Calculated properties

Ca4N2HI (R-3m)
functional: DFT-PBEsol
calculated band gap: 2.00 eV

La1 Pd2 Sn2 (No. 12)
functional: MACE-MPA-0 (machine-learned potential)
shear modulus (Hill average): 12.35 GPa
Young's modulus (Hill average): 35.20 GPa
Poisson's ratio (Hill average): 0.425
longitudinal speed of sound in a polycrystal: 3.391 km/s
transverse speed of sound in a polycrystal: 1.222 km/s
elastic Debye temperature: 144.0 K

As4 Ga5 In1 N1 P1 (No. 25)
functional: DFT-PBEsol
shear modulus (Hill average): 44.74 GPa
Young's modulus (Hill average): 112.8 GPa
Poisson's ratio (Hill average): 0.261
Vickers hardness (empirical estimate): 6.755 GPa
longitudinal speed of sound in a polycrystal: 5.068 km/s
transverse speed of sound in a polycrystal: 2.884 km/s

CdPd2Cu (Fm-3m)
functional: PBEsol+SOC
density of states within about 0.2 eV of the Fermi level: 0.234 states/eV per atom

Au2 Li1 Zn4 (No. 166)
functional: DFT-r2SCAN
energy of formation: -0.30 eV/atom

Ge3 Si1 (No. 63)
functional: DFT-r2SCAN
volume: 22.1 Å³/atom

Ca3 N3 Nb1 (No. 63)
functional: DFT-PBEsol
calculated smallest direct gap: 0.795 eV

Ni2 W1 (No. 63)
functional: WC
density of states within about 0.2 eV of the Fermi level: 0.453 states/eV per atom

Li1 Na2 Sb1 (No. 194)
functional: r2SCAN+D3(BJ)
volume: 24.9 Å³/atom

Al1 As1 B5 Sb5 (No. 6)
functional: r2SCAN+D3(BJ)
hole mass (harmonic mean over directions): 0.206 m_e

Fe1 Ni7 (No. 225)
functional: DFT-PBEsol
density of states within about 0.2 eV of the Fermi level: 1.203 states/eV per atom
spin polarisation near the Fermi level: -73.12 %
largest spin moment on one atom: 2.820 μB

C4 Cs2 K1 Pt2 Rb1 (No. 8), -1% biaxial strain in the (010) plane
functional: SCAN0
calculated band gap: 2.55 eV

Ta4Au (Fmmm), -1% biaxial strain in the (010) plane
functional: DFT-r2SCAN
longest distance from Ta to its first shell of neighbours: 3.398 Å
strain normal to the (010) plane: 1.005 %

Ta4 W5 (No. 164)
functional: rSCAN
density of states within about 0.2 eV of the Fermi level: 0.642 states/eV per atom

Hf1 Se1 (No. 194)
functional: PET-OMat-S (machine-learned potential)
volume: 19.3 Å³/atom

RbLiF2 (Cmcm)
functional: DFT-r2SCAN
remark: doubtful
hole mass (harmonic mean over directions): 3.624 m_e

Al1 P1 S1 Zn1 (No. 160), +2% biaxial strain in the (10-10) plane
functional: TASK
calculated smallest direct gap: 3.307 eV

Mg2 Se3 Sn2 Te1 (No. 8), -3% biaxial strain in the (100) plane, other dimensions held
functional: DFT (LDA)
calculated smallest direct gap: 0.683 eV

Fe1 Mn2 Zn1 (No. 123)
functional: PET-OMat-S (machine-learned potential)
remark: doubtful: it relaxed to a cell whose proportions differ from the given one's by over 8%
lowest optical phonon at the zone centre (negative if imaginary): 145.2 cm⁻¹

Se1 Te5 Zr3 (No. 146), on the lattice of Pt3Te5Se
functional: HSE06+D3(BJ)
calculated band gap: 0.00 eV

Cl2 Hf1 I4 Rb2 (No. 12)
functional: vdW-DF-cx
remark: doubtful
mean electron mass: 1.29 m_e

HfScZn2 (Fm-3m), on the lattice of HfTiZn2
functional: DFT-r2SCAN
remark: without LO-TO splitting
top optical phonon: 266 cm-1

C5 Mo2 Si2 Ti1 (No. 160)
functional: DFT-PBEsol
remark: without LO-TO splitting
top optical phonon: 770 cm-1

LiMgLaPd2 (I-4m2)
functional: WC
density of states within about 0.2 eV of the Fermi level: 0.483 states/eV per atom

Ca2 Pd1 Pt1 (No. 225)
functional: DFT-r2SCAN
remark: doubtful
mean Fermi velocity: 5.692 10⁵ m/s

Cd3 Hg2 S1 Se4 (No. 160)
functional: DFT-r2SCAN
density: 6.351 g/cm³
mean distance to the nearest neighbour: 2.628 Å
lattice constant a: 4.315 Å
lattice constant c: 52.84 Å
mean distance from the Hg site to its 4 nearest neighbours: 2.665 Å

In3Ga4P6As (R3m), +1.5% biaxial strain in the (0001) plane
functional: GFN1-xTB (tight binding)
volume: 24.4 Å³/atom

As6 Cd1 Ge3 Mg1 Zn1 (No. 1)
functional: DFT-HSE06
energy of formation: -0.19 eV/atom

Ge1 Ru4 Sn1 Zn2 (No. 123)
functional: DFT-HSE06
calculated band gap: 0.00 eV

Ag1 Mg2 Zn3 (No. 166)
functional: PET-OMat-S (machine-learned potential)
bulk modulus: 68 GPa

In1 Ru2 Ta1 (No. 225)
functional: r2SCAN+rVV10
density of states within about 0.2 eV of the Fermi level: 0.127 states/eV per atom

Ba2 Ir1 Ni1 (No. 160)
functional: vdW-DF2
volume: 36.9 Å³/atom